Simulation summary

the product complex of the gas-phase protolysis ScCp2Cl + HBr → ScCp2Br + HCl, singlet; PBE0-D3(BJ)//ωB97X-D3(BJ) (remark: not checked against measurements); enthalpy at 298 K relative to the separated reactants -51.5 kJ/mol
intermediate complex in the ligand exchange NbF$_5$ + Ga(CH$_3$)$_3$ → Nb(CH$_3$)F$_4$ + Ga(CH$_3$)$_2$F in the gas phase, singlet state, old and new bonds both present; PW6B95-D3(BJ)//ωB97X-D3(BJ) (remark: not checked against measurements); enthalpy at 298 K relative to the separated reactants -49.0 kJ/mol
the reactant complex of the gas-phase protolysis YCl3 + HCOOH → Y(HCOO)Cl2 + HCl, singlet; PW6B95-D3(BJ)//ωB97X-D3(BJ) (remark: not checked against measurements); enthalpy at 298 K relative to the separated reactants -144.8 kJ/mol
the reactant complex of the gas-phase reaction Hf(CH3)2Cp2 + Si(OH)3(Si(OH)3) → Hf(Si(OH)3)(CH3)Cp2 + Si(OH)3(CH3), singlet; second reactant: a molecular model of an oxygen vacancy, which is an Si-Si bond; surface modeled: silica; PW6B95-D3(BJ)//ωB97X-D3(BJ) (remark: not checked against measurements); enthalpy at 298 K relative to the separated reactants -29.3 kJ/mol
post-reaction complex for the gas-phase ligand metathesis RhF$_6$ + BCl$_3$ → RhClF$_5$ + BCl$_2$F, spin multiplicity 4; ωB97M-V//ωB97X-D3(BJ) (remark: not checked against measurements); enthalpy at 298 K relative to the separated reactants -246.1 kJ/mol
intermediate of the gas-phase ligand exchange HfF$_4$ + Al(N(CH$_3$)$_2$)3 → Hf(N(CH$_3$)$_2$)F$_3$ + Al(N(CH$_3$)$_2$)2F, singlet state, old and new bonds both present; ωB97M-V//ωB97X-D3(BJ) (remark: not checked against measurements); enthalpy at 298 K relative to the separated reactants -221.0 kJ/mol
product complex of the gas-phase ligand exchange Co(tmeda)Cl2 + Al(C2H5)3 → Co(tmeda)(C2H5)Cl + Al(C2H5)2Cl, quartet; tmeda: tetramethylethylenediamine; PW6B95-D3(BJ)//ωB97X-D3(BJ) (remark: not checked against measurements); enthalpy at 298 K relative to the separated reactants -99.3 kJ/mol
pre-reaction complex of the gas-phase oxidative addition Ru(CH$_2$CHCH$_2$)$_2$ + NH$_3$ → RuH(CH$_2$CHCH$_2$)$_2$(NH$_2$), total electron spin 0; PW6B95-D3(BJ)//ωB97X-D3(BJ) (remark: not checked against measurements); enthalpy at 298 K relative to the separated reactants -86.6 kJ/mol